Computed values

| Formula | Space group | Theory | Result |
|---|---|---|---|
| Cu$_{2}$BS$_{3}$ | Cc | r2SCAN | rms displacement along one axis at 298 K (Cu) 0.098 Å; rms displacement along one axis at 298 K (B) 0.083 Å; rms displacement along one axis at 298 K (S) 0.079 Å |
| SnCl$_{2}$·2H$_{2}$O | P2$_{1}$/c | r2SCAN+rVV10 | rms displacement along one axis at 298 K (Sn) 0.153 Å; rms displacement along one axis at 298 K (O) 0.152 Å; rms displacement along one axis at 298 K (H) 0.202 Å; rms displacement along one axis at 298 K (Cl) 0.163 Å |
| Y$_{2}$InSbO$_{7}$ | Imma | r2SCAN | rms displacement along one axis at 298 K (Y) 0.080 Å; rms displacement along one axis at 298 K (In) 0.060 Å; rms displacement along one axis at 298 K (Sb) 0.051 Å; rms displacement along one axis at 298 K (O) 0.080 Å |
| CaGeWO6 | P-31c | r2SCAN | rms displacement along one axis at 298 K (Ca) 0.093 Å; rms displacement along one axis at 298 K (Ge) 0.075 Å; rms displacement along one axis at 298 K (W) 0.081 Å; rms displacement along one axis at 298 K (O) 0.087 Å |
| Ba$_{5}$Nb$_{4}$O$_{15}$ | P$\bar{3}$m1 | r2SCAN | rms displacement along one axis at 298 K (Ba) 0.083 Å; rms displacement along one axis at 298 K (Nb) 0.062 Å; rms displacement along one axis at 298 K (O) 0.092 Å |
| Na$_{3}$Ca$_{2}$WO$_{6}$ | C2/m | r2SCAN+U | rms displacement along one axis at 298 K (Na) 0.111 Å; rms displacement along one axis at 298 K (Ca) 0.074 Å; rms displacement along one axis at 298 K (W) 0.060 Å; rms displacement along one axis at 298 K (O) 0.078 Å |
| Cs3LaI6 | P42/m | r2SCAN+rVV10 | rms displacement along one axis at 298 K (Cs) 0.206 Å; rms displacement along one axis at 298 K (La) 0.151 Å; rms displacement along one axis at 298 K (I) 0.209 Å |
| lanthanum hypophosphite | P$\bar{1}$ | r2SCAN | rms displacement along one axis at 298 K (La) 0.099 Å; rms displacement along one axis at 298 K (H) 0.205 Å; rms displacement along one axis at 298 K (P) 0.123 Å; rms displacement along one axis at 298 K (O) 0.137 Å |
| CuCd$_{2}$GaTe$_{4}$ | I$\bar{4}$2m | r2SCAN+rVV10 | rms displacement along one axis at 298 K (Cu) 0.143 Å; rms displacement along one axis at 298 K (Cd) 0.141 Å; rms displacement along one axis at 298 K (Ga) 0.119 Å; rms displacement along one axis at 298 K (Te) 0.117 Å |
| Pb$_{2}$WO$_{5}$ | C2/m | r2SCAN | rms displacement along one axis at 298 K (Pb) 0.120 Å; rms displacement along one axis at 298 K (W) 0.110 Å; rms displacement along one axis at 298 K (O) 0.159 Å |
| Bi$_{2}$In$_{4}$S$_{9}$ | P$\bar{3}$c1 | r2SCAN | rms displacement along one axis at 298 K (Bi) 0.107 Å; rms displacement along one axis at 298 K (In) 0.108 Å; rms displacement along one axis at 298 K (S) 0.105 Å |
| CuMg$_{2}$O$_{3}$ | C2/m | r2SCAN | rms displacement along one axis at 298 K (Cu) 0.067 Å; rms displacement along one axis at 298 K (Mg) 0.069 Å; rms displacement along one axis at 298 K (O) 0.071 Å |
| SrZnVF$_{6}$ | P312 | r2SCAN+U | rms displacement along one axis at 298 K (Sr) 0.098 Å; rms displacement along one axis at 298 K (Zn) 0.100 Å; rms displacement along one axis at 298 K (V) 0.094 Å; rms displacement along one axis at 298 K (F) 0.130 Å |
| BaMo$_{2}$O$_{2}$(P$_{2}$O$_{7}$)$_{2}$ | P2$_{1}$/c | r2SCAN+U | rms displacement along one axis at 298 K (Ba) 0.141 Å; rms displacement along one axis at 298 K (Mo) 0.073 Å; rms displacement along one axis at 298 K (P) 0.077 Å; rms displacement along one axis at 298 K (O) 0.111 Å |
| Ba4GaTaO8 | Cmmm | r2SCAN | rms displacement along one axis at 298 K (Ba) 0.080 Å; rms displacement along one axis at 298 K (Ga) 0.072 Å; rms displacement along one axis at 298 K (Ta) 0.060 Å; rms displacement along one axis at 298 K (O) 0.088 Å |
| YScIrO$_{6}$ | P$\bar{3}$1c | r2SCAN | rms displacement along one axis at 298 K (Y) 0.073 Å; rms displacement along one axis at 298 K (Sc) 0.075 Å; rms displacement along one axis at 298 K (Ir) 0.058 Å; rms displacement along one axis at 298 K (O) 0.082 Å |
| γ-manganese dioxide | C2/m | r2SCAN+U | rms displacement along one axis at 298 K (Mn) 0.052 Å; rms displacement along one axis at 298 K (O) 0.066 Å |
| Bi2Sb2Te3Se3 | R3m | r2SCAN+rVV10 | rms displacement along one axis at 298 K (Bi) 0.116 Å; rms displacement along one axis at 298 K (Sb) 0.124 Å; rms displacement along one axis at 298 K (Te) 0.112 Å; rms displacement along one axis at 298 K (Se) 0.108 Å |
| CoSbAsO6 | P-31c | r2SCAN+U | rms displacement along one axis at 298 K (Co) 0.073 Å; rms displacement along one axis at 298 K (Sb) 0.058 Å; rms displacement along one axis at 298 K (As) 0.056 Å; rms displacement along one axis at 298 K (O) 0.071 Å |
| barium manganese niobate | P$\bar{3}$m1 | r2SCAN+U | rms displacement along one axis at 298 K (Ba) 0.082 Å; rms displacement along one axis at 298 K (Mn) 0.072 Å; rms displacement along one axis at 298 K (Nb) 0.058 Å; rms displacement along one axis at 298 K (O) 0.092 Å |
| Sm$_{2}$ReO$_{5}$ | P4/n | r2SCAN | rms displacement along one axis at 298 K (Sm) 0.066 Å; rms displacement along one axis at 298 K (Re) 0.058 Å; rms displacement along one axis at 298 K (O) 0.080 Å |
| MoNiP$_{2}$ | P6$_{3}$/mmc | r2SCAN | rms displacement along one axis at 298 K (Mo) 0.054 Å; rms displacement along one axis at 298 K (Ni) 0.069 Å; rms displacement along one axis at 298 K (P) 0.062 Å |
| Ba12Cl5F19 | P-62m | r2SCAN | rms displacement along one axis at 298 K (Ba) 0.100 Å; rms displacement along one axis at 298 K (Cl) 0.125 Å; rms displacement along one axis at 298 K (F) 0.133 Å |
| Sr$_{4}$HfO$_{6}$ | R$\bar{3}$c | r2SCAN | rms displacement along one axis at 298 K (Sr) 0.086 Å; rms displacement along one axis at 298 K (Hf) 0.064 Å; rms displacement along one axis at 298 K (O) 0.092 Å |